{"compound": "Mg3BN3", "space_group": "P63/m", "system": "at 300 K", "method": "r2SCAN", "κph [W/m·K]": 14, "monoisotopic lattice thermal conductivity [W/m·K]": 14, "polycrystalline lattice thermal conductivity (100 nm grain size) [W/m·K]": 8.5, "thermal diffusivity of the lattice [mm²/s]": 5.2, "isochoric heat capacity per unit volume [MJ/(m³ K)]": 2.68, "heat-capacity-weighted anharmonic phonon linewidth as a percentage of frequency": 1.2}
{"compound": "Ag₂InAlSe₄", "space_group": "I4̄", "system": "at T = 300 K", "method": "r2SCAN+rVV10", "κph [W/m·K]": 0.50, "monoisotopic lattice thermal conductivity [W/m·K]": 0.50, "polycrystalline lattice thermal conductivity (100 nm grain size) [W/m·K]": 0.46, "thermal diffusivity of the lattice [mm²/s]": 0.33, "isochoric heat capacity per unit volume [MJ/(m³ K)]": 1.51, "heat-capacity-weighted anharmonic phonon linewidth as a percentage of frequency": 6.0}
{"compound": "O3-type NaFeO₂", "system": "at T = 300 K", "method": "r2SCAN+U", "lattice contribution to the thermal conductivity parallel to a [W/m·K]": 14, "lattice thermal conductivity κl in the b direction [W/m·K]": 14, "lattice part of the thermal conductivity along c [W/m·K]": 7.4}
{"compound": "YBO₃", "space_group": "P1̄", "system": "at T = 300 K", "method": "r2SCAN", "κph [W/m·K]": 3.5, "monoisotopic lattice thermal conductivity [W/m·K]": 3.5, "polycrystalline lattice thermal conductivity (100 nm grain size) [W/m·K]": 2.8, "thermal diffusivity of the lattice [mm²/s]": 1.4, "isochoric heat capacity per unit volume [MJ/(m³ K)]": 2.42, "heat-capacity-weighted anharmonic phonon linewidth as a percentage of frequency": 2.4}
{"compound": "Ni₂FeRhO₆", "space_group": "R3", "system": "at T = 600 K", "method": "r2SCAN+U", "κph [W/m·K]": 6.0, "monoisotopic lattice thermal conductivity [W/m·K]": 6.1, "polycrystalline lattice thermal conductivity (100 nm grain size) [W/m·K]": 4.5, "thermal diffusivity of the lattice [mm²/s]": 1.6, "isochoric heat capacity per unit volume [MJ/(m³ K)]": 3.88, "heat-capacity-weighted anharmonic phonon linewidth as a percentage of frequency": 3.0}
{"compound": "SrIn₂Se₄", "space_group": "Cccm", "system": "at T = 300 K", "method": "r2SCAN+rVV10", "lattice contribution to the thermal conductivity parallel to a [W/m·K]": 2.6, "lattice thermal conductivity κl in the b direction [W/m·K]": 1.4, "lattice part of the thermal conductivity along c [W/m·K]": 1.4}
{"compound": "Gd₂W₂O₉", "space_group": "P2₁/c", "system": "at T = 600 K", "method": "r2SCAN", "lattice contribution to the thermal conductivity parallel to a [W/m·K]": 2.2, "lattice thermal conductivity κl in the b direction [W/m·K]": 1.2, "lattice part of the thermal conductivity along c [W/m·K]": 1.9}
{"compound": "MoN2", "space_group": "P-6m2", "system": "at 600 K", "method": "r2SCAN", "lattice contribution to the thermal conductivity parallel to a [W/m·K]": 68, "lattice thermal conductivity κl in the b direction [W/m·K]": 68, "lattice part of the thermal conductivity along c [W/m·K]": 80}
{"compound": "Ga₂TeS₂", "space_group": "I4₁md", "system": "at T = 300 K", "method": "r2SCAN+rVV10", "κph [W/m·K]": 4.4, "monoisotopic lattice thermal conductivity [W/m·K]": 4.5, "polycrystalline lattice thermal conductivity (100 nm grain size) [W/m·K]": 2.0, "thermal diffusivity of the lattice [mm²/s]": 2.9, "isochoric heat capacity per unit volume [MJ/(m³ K)]": 1.49, "heat-capacity-weighted anharmonic phonon linewidth as a percentage of frequency": 1.1}
{"compound": "BiMnO₃", "space_group": "C2/c", "system": "at T = 300 K", "method": "r2SCAN+U", "κph [W/m·K]": 2.4, "monoisotopic lattice thermal conductivity [W/m·K]": 2.4, "polycrystalline lattice thermal conductivity (100 nm grain size) [W/m·K]": 2.0, "thermal diffusivity of the lattice [mm²/s]": 0.88, "isochoric heat capacity per unit volume [MJ/(m³ K)]": 2.73, "heat-capacity-weighted anharmonic phonon linewidth as a percentage of frequency": 3.7}
{"compound": "SrCaTi₂Ge₂O₁₀", "space_group": "P2₁", "system": "at T = 600 K", "method": "r2SCAN", "lattice contribution to the thermal conductivity parallel to a [W/m·K]": 2.2, "lattice thermal conductivity κl in the b direction [W/m·K]": 2.1, "lattice part of the thermal conductivity along c [W/m·K]": 2.1}
{"compound": "Sr₄Mn₃O₈Cl₂", "space_group": "I4/mmm", "system": "at T = 300 K", "method": "r2SCAN+U+rVV10", "κph [W/m·K]": 5.3, "monoisotopic lattice thermal conductivity [W/m·K]": 5.3, "polycrystalline lattice thermal conductivity (100 nm grain size) [W/m·K]": 4.2, "thermal diffusivity of the lattice [mm²/s]": 2.1, "isochoric heat capacity per unit volume [MJ/(m³ K)]": 2.47, "heat-capacity-weighted anharmonic phonon linewidth as a percentage of frequency": 2.5}
{"compound": "HgCdTe₂", "space_group": "Cm", "system": "at T = 300 K", "method": "r2SCAN+rVV10", "lattice contribution to the thermal conductivity parallel to a [W/m·K]": 0.56, "lattice thermal conductivity κl in the b direction [W/m·K]": 0.67, "lattice part of the thermal conductivity along c [W/m·K]": 0.55}
{"compound": "ZnGa₂Se₂S₂", "space_group": "C2", "system": "at T = 600 K", "method": "r2SCAN", "lattice contribution to the thermal conductivity parallel to a [W/m·K]": 4.2, "lattice thermal conductivity κl in the b direction [W/m·K]": 5.8, "lattice part of the thermal conductivity along c [W/m·K]": 4.3}
{"compound": "NaAcS2", "space_group": "I41/amd", "system": "at 300 K", "method": "r2SCAN+rVV10", "lattice contribution to the thermal conductivity parallel to a [W/m·K]": 2.4, "lattice thermal conductivity κl in the b direction [W/m·K]": 2.4, "lattice part of the thermal conductivity along c [W/m·K]": 1.5}
{"compound": "Mg₂MnAl₃S₈", "space_group": "R3̄m", "system": "at T = 300 K", "method": "r2SCAN", "remark": "metallic, and in good metals electrons carry most of the heat; the lattice part leaves out scattering by electrons, so may be too high", "lattice contribution to the thermal conductivity parallel to a [W/m·K]": 6.3, "lattice thermal conductivity κl in the b direction [W/m·K]": 6.3, "lattice part of the thermal conductivity along c [W/m·K]": 5.8}
{"compound": "YSGG (Y₃Sc₂Ga₃O₁₂)", "system": "at T = 600 K", "method": "r2SCAN", "κph [W/m·K]": 2.9, "monoisotopic lattice thermal conductivity [W/m·K]": 3.3, "polycrystalline lattice thermal conductivity (100 nm grain size) [W/m·K]": 2.5, "thermal diffusivity of the lattice [mm²/s]": 0.92, "isochoric heat capacity per unit volume [MJ/(m³ K)]": 3.16, "heat-capacity-weighted anharmonic phonon linewidth as a percentage of frequency": 4.1}
{"compound": "AgScTe2O8", "space_group": "Cmmm", "system": "at 300 K", "method": "r2SCAN", "κph [W/m·K]": 6.2, "monoisotopic lattice thermal conductivity [W/m·K]": 6.2, "polycrystalline lattice thermal conductivity (100 nm grain size) [W/m·K]": 4.8, "thermal diffusivity of the lattice [mm²/s]": 2.4, "isochoric heat capacity per unit volume [MJ/(m³ K)]": 2.55, "heat-capacity-weighted anharmonic phonon linewidth as a percentage of frequency": 2.5}
{"compound": "AgPtRhO₄", "space_group": "Imma", "system": "at T = 600 K", "method": "r2SCAN", "κph [W/m·K]": 3.3, "monoisotopic lattice thermal conductivity [W/m·K]": 3.3, "polycrystalline lattice thermal conductivity (100 nm grain size) [W/m·K]": 2.8, "thermal diffusivity of the lattice [mm²/s]": 1.1, "isochoric heat capacity per unit volume [MJ/(m³ K)]": 3.05, "heat-capacity-weighted anharmonic phonon linewidth as a percentage of frequency": 2.6}
{"compound": "Na₂Mg₂P₃O₉N", "space_group": "P2₁3", "system": "at T = 600 K", "method": "r2SCAN", "κph [W/m·K]": 1.4, "monoisotopic lattice thermal conductivity [W/m·K]": 1.4, "polycrystalline lattice thermal conductivity (100 nm grain size) [W/m·K]": 1.3, "thermal diffusivity of the lattice [mm²/s]": 0.47, "isochoric heat capacity per unit volume [MJ/(m³ K)]": 3.09, "heat-capacity-weighted anharmonic phonon linewidth as a percentage of frequency": 5.8}
{"compound": "Ba2GaSnP", "space_group": "P21/m", "system": "at 300 K", "method": "r2SCAN+rVV10", "lattice contribution to the thermal conductivity parallel to a [W/m·K]": 1.4, "lattice thermal conductivity κl in the b direction [W/m·K]": 4.0, "lattice part of the thermal conductivity along c [W/m·K]": 1.5}
{"compound": "Ba₂La₂Se₅", "space_group": "Cmce", "system": "at T = 600 K", "method": "r2SCAN+rVV10", "κph [W/m·K]": 0.75, "monoisotopic lattice thermal conductivity [W/m·K]": 0.75, "polycrystalline lattice thermal conductivity (100 nm grain size) [W/m·K]": 0.67, "thermal diffusivity of the lattice [mm²/s]": 0.55, "isochoric heat capacity per unit volume [MJ/(m³ K)]": 1.36, "heat-capacity-weighted anharmonic phonon linewidth as a percentage of frequency": 4.4}
{"compound": "Ni₃PtO₂(BO₃)₂", "space_group": "C2/m", "system": "at T = 300 K", "method": "r2SCAN+U", "lattice contribution to the thermal conductivity parallel to a [W/m·K]": 13, "lattice thermal conductivity κl in the b direction [W/m·K]": 34, "lattice part of the thermal conductivity along c [W/m·K]": 22}
{"compound": "Cu2ZnSiS4", "space_group": "Pmn21", "system": "at 600 K", "method": "r2SCAN", "κph [W/m·K]": 3.4, "monoisotopic lattice thermal conductivity [W/m·K]": 3.4, "polycrystalline lattice thermal conductivity (100 nm grain size) [W/m·K]": 1.8, "thermal diffusivity of the lattice [mm²/s]": 1.5, "isochoric heat capacity per unit volume [MJ/(m³ K)]": 2.23, "heat-capacity-weighted anharmonic phonon linewidth as a percentage of frequency": 5.3}
{"compound": "Sc₂S₃", "space_group": "P3̄m1", "system": "at T = 600 K", "method": "r2SCAN+rVV10", "lattice contribution to the thermal conductivity parallel to a [W/m·K]": 4.5, "lattice thermal conductivity κl in the b direction [W/m·K]": 4.5, "lattice part of the thermal conductivity along c [W/m·K]": 0.95}
{"compound": "LiMnF4", "space_group": "P21/c", "system": "at 300 K", "method": "r2SCAN+U", "lattice contribution to the thermal conductivity parallel to a [W/m·K]": 2.5, "lattice thermal conductivity κl in the b direction [W/m·K]": 2.8, "lattice part of the thermal conductivity along c [W/m·K]": 3.5}
{"compound": "Co₃V₂O₈", "space_group": "Cmc2₁", "system": "at T = 300 K", "method": "r2SCAN+U", "κph [W/m·K]": 6.8, "monoisotopic lattice thermal conductivity [W/m·K]": 6.8, "polycrystalline lattice thermal conductivity (100 nm grain size) [W/m·K]": 4.3, "thermal diffusivity of the lattice [mm²/s]": 2.4, "isochoric heat capacity per unit volume [MJ/(m³ K)]": 2.82, "heat-capacity-weighted anharmonic phonon linewidth as a percentage of frequency": 2.1}
{"compound": "BaLu₂S₄", "space_group": "Pnma", "system": "at T = 600 K", "method": "r2SCAN", "κph [W/m·K]": 1.9, "monoisotopic lattice thermal conductivity [W/m·K]": 1.9, "polycrystalline lattice thermal conductivity (100 nm grain size) [W/m·K]": 1.4, "thermal diffusivity of the lattice [mm²/s]": 1.1, "isochoric heat capacity per unit volume [MJ/(m³ K)]": 1.65, "heat-capacity-weighted anharmonic phonon linewidth as a percentage of frequency": 3.6}
{"compound": "InGeAsS", "space_group": "P3m1", "system": "at T = 300 K", "method": "r2SCAN+rVV10", "lattice contribution to the thermal conductivity parallel to a [W/m·K]": 21, "lattice thermal conductivity κl in the b direction [W/m·K]": 21, "lattice part of the thermal conductivity along c [W/m·K]": 2.3}
{"compound": "MgInCrO₄", "space_group": "P4₁22", "system": "at T = 600 K", "method": "r2SCAN+U", "κph [W/m·K]": 9.7, "monoisotopic lattice thermal conductivity [W/m·K]": 9.7, "polycrystalline lattice thermal conductivity (100 nm grain size) [W/m·K]": 4.8, "thermal diffusivity of the lattice [mm²/s]": 2.9, "isochoric heat capacity per unit volume [MJ/(m³ K)]": 3.32, "heat-capacity-weighted anharmonic phonon linewidth as a percentage of frequency": 1.8}
{"compound": "Si₂Se", "space_group": "Cmcm", "system": "at T = 300 K", "method": "r2SCAN+rVV10", "lattice contribution to the thermal conductivity parallel to a [W/m·K]": 27, "lattice thermal conductivity κl in the b direction [W/m·K]": 2.0, "lattice part of the thermal conductivity along c [W/m·K]": 32}
{"compound": "ilmenite LiNbO₃", "system": "at T = 300 K", "method": "r2SCAN", "lattice contribution to the thermal conductivity parallel to a [W/m·K]": 3.2, "lattice thermal conductivity κl in the b direction [W/m·K]": 3.2, "lattice part of the thermal conductivity along c [W/m·K]": 2.4, "measured": "LiNbO3 (R3c): thermal conductivity = 4.5 W/(m K) (single crystal, in the basal plane, 300 K), thermal conductivity = 4.4 W/(m K) (single crystal, along c, 300 K)"}